compound  system  functional  remark  log10 of the zero-point-corrected reverse rate per second (at 125 °C)  log10 of the zero-point-corrected reverse rate per second (at 400 °C)
germanium dangling bond with two Si back-bonds and one Ge back-bond near the SiO2/Si0.25Ge0.75(001) interface, Si0.25Ge0.75 relaxed  0.9 Å into the Si0.25Ge0.75 from interface 1, total charge 0, reaction: Ge• + H2O → Ge-OH + H  r2SCAN+rVV10 + transition-state theory with a kT/h prefactor  one path at one site in one model; the released atom ends up bonded, not free; the products have a lower arrangement; not checked against measurements  8.1  10.3
SiO2/Si0.75Ge0.25(110) strained to Si  Si dangling bond (backed by three Si, a centre of the Pb family) near the interface, 0.9 Å into the Si0.75Ge0.25 from interface 1, total charge +1, reaction: Si-H → bare Si + H in a nearby bond  HISS + transition-state theory with a kT/h prefactor  one path at one site in one model; the same calculation in HSE06 missed its lab check  2.5  7.0